According to HSE, Ga substituting for Al paired with Ti substituting for Al in AlN (aluminum nitride) (charge 0, spin 1/2, about C1 symmetry, nucleus: Al with 4 N at 1.87 to 1.89 Å, 3.19 Å from the atom with the most spin) has a quadrupole coupling eQVzz/h of ²⁷Al of 1.90 MHz, a field-gradient asymmetry η of 0.62, a net spin on the atom (in its Voronoi cell) of 0.004 electrons, a net s spin on the atom (in its PAW sphere) of 0.001 electrons, a net p spin on the atom (in its PAW sphere) of 0.001 electrons and a net d spin on the atom (in its PAW sphere) of 0.001 electrons.
According to DD-PBE0 on HSE06 geometries, Pb on Al's site in alpha-Al2O3 in R-3c (charge 0, spin 1/2, about C3 symmetry, nucleus: Al with 6 O at 1.88 to 1.96 Å, 2.96 Å from the atom with the most spin) has a quadrupole coupling eQVzz/h of ²⁷Al of 2.10 MHz and a net spin on the atom (in its Voronoi cell) of -0.001 electrons.